Calculated properties

At the PBEsol on rescaled r2SCAN geometries level, the Al-Cl pair (Al on Mo's site and Cl on Mo's site) in Mo (Im-3m) (108-site supercell, 3.23 Å apart, on lattice sites 3.15 Å apart, sharing 2 host neighbours) (remark: the same calculation in r2SCAN missed its lab check on indium's pairs in Cu and Ag; may not be converged with the k-mesh) shows an E_bind (> 0 attractive, < 0 repulsive) of -0.082 eV.

According to RPBE on rescaled r2SCAN geometries, the substitutional-interstitial Mn-O pair (Mn on the Ru site) in elemental ruthenium (Ru) (P63/mmc, #194) (cell with 96 lattice sites, defect–defect distance 3.22 Å, 2 bridging host atoms, O 4-fold coordinated to Ru) (remark: not checked against measurements; the functionals find different magnetic states) has an E_bind (> 0 attractive, < 0 repulsive) of -0.010 eV.

According to DFT (r2SCAN), the Co-P pair (Co on Cu's site and P on Cu's site) in Cu (Fm-3m) (108-site supercell, 2.44 Å apart, on lattice sites 2.53 Å apart, sharing 4 host neighbours) (remark: this method missed its lab check on indium's pairs in Cu and Ag; a lower filling of the d orbitals may be missing) has an E_bind (> 0 attractive, < 0 repulsive) of -0.004 eV.

According to RPBE on rescaled r2SCAN geometries, the interstitial-substitutional H-O pair, with O replacing Ni and displaced from the ideal lattice site, in nickel monoaluminide (NiAl) (Pm-3m, #221) (CsCl prototype, 108-site cell, d = 2.09 Å, non-overlapping host neighbour shells, H neighbours: 1 Ni, O neighbours: 4 Al + 1 Ni) (remark: not checked against measurements; the lone H has another site of nearly the same energy; may include binding to the vacancy beside O) has an E_bind (> 0 attractive, < 0 repulsive) of 0.211 eV.